Task: estimate the r2SCANh result for Zn2P2Se6 (R-3).
Answer: net moment 0.00 μB per atom